Calculated properties

We ran DFT (r2SCAN) on a Bi atom occupying a Mo lattice site (site 1 of 3) in orthorhombic titanium molybdenum nitride Ti₅Mo₃N₄ (space group Pmm2) (1 out of 6) and found that its lattice constant a is 4.097 angstrom, its b-axis length is 4.397 angstrom, its length of lattice vector c is 8.587 angstrom, its mean distance between the dopant and its 3 nearest neighbours is 2.499 angstrom and its atomic volume change ΔΩ/Ω_0 is 5.191 %.
When neutral antisite Al on the P sublattice in rhombohedral Ga₂Al₃PAs₄ (space group R3m) (70-atom supercell, elemental reference states) is calculated with WC (remark: doubtful: it includes the strain energy of another functional's geometry), the formation energy is 3.0 eV.
When a Ga atom occupying a Zn lattice site (next to 1 S and 3 Se) in monoclinic MgZnSSe (space group Pm) (25% Ga doping) is calculated with DFT (LDA), the computed maximum gap around the Fermi energy is 1.225 eV and the computed energy gap between occupied and unoccupied states is 0.000 eV.
When rhombohedral La₄Te₃S (space group R3̄m) is calculated with DFT-PBEsol, the density of states within about 0.4 eV of the Fermi energy is 0.629 states/eV per atom.
We ran DFT-PBEsol on a neutral C interstitial in monoclinic tungsten phosphide WP₂ (space group C2/m) (36-atom host supercell, W-rich regime) and found that its formation energy is 3.3 eV.
We ran DFT (LDA) on the (110) surface of tetragonal intermetallic Ni₄CuAl₃ (space group P4/mmm) (film thickness 10.2 Å) and found that its density of states within about 0.2 eV of the Fermi energy is 0.533 states/eV per atom.
We ran DFT (r2SCAN) on a Pb atom occupying a Nb lattice site in tetragonal niobium chromium nitride NbCrN (space group P4/nmm) (1 out of 8) and found that its energy of substitution is 6.8 eV.
When a (10-11) film of intermetallic Nb₆Ni₇ (thickness of about 8 Å, with substitution of the outermost Nb by Zr) is calculated with BEEF-vdW, the vacuum work function is 4.0 eV.
We ran OFR2 on a neutral Al vacancy (next to 6 Al and 6 Zr) in trigonal zirconium tantalum aluminum carbide Zr₂Ta₂AlC₃ (space group P3m1) (48-atom supercell, elemental reference states) (remark: doubtful: it includes the strain energy of another functional's geometry) and found that its formation energy is 3.1 eV.
When a Sb atom occupying a Se lattice site in monoclinic Ag₂HgSiS₂Se₂ (space group C2) (1 out of 8) is calculated with r²SCAN+D3(BJ) (remark: doubtful), the net spin magnetic moment per cell is 0.333 μB and the highest spin magnetic moment among all atomic sites is 0.080 μB.
We ran DFT (r2SCAN) on the (001) surface of orthorhombic intermetallic BaAuGa₂ (space group Cmcm) (film thickness 10.8 Å) and found that its E_surf is 0.8 J m⁻².
We ran hybrid DFT (HSE06) on the (112̄0) surface of hexagonal calcium yttrium sulfide CaYS₂ (space group P6₃/mmc) (film thickness 3.9 Å) and found that its computed electronic band gap is 0.0 eV.
We ran DFT-PBEsol on the (101̄0) surface of hexagonal palladium platinum germanide PdPtGe (space group P6₃mc) (film thickness 3.5 Å) and found that its density of states within about 0.2 eV of the Fermi energy is 0.360 states/eV per atom.
We ran r²SCAN+SOC on the (112̄0) surface of trigonal barium strontium palladium phosphide BaSrPd₂P₂ (space group P3̄m1) (film thickness 8.3 Å) and found that its E_surf is 1.0 J m⁻².
When the (010) surface of Zr3Ti2TaN6 (space group C2/m) (9.4 Å film) is calculated with DFT-PBEsol, the computed electronic band gap is 0.0 eV.
We ran HISS on tetragonal yttrium platinum arsenide YPt₃As (space group I4mm) and found that its density of states within about 0.2 eV of the Fermi energy is 0.305 states/eV per atom.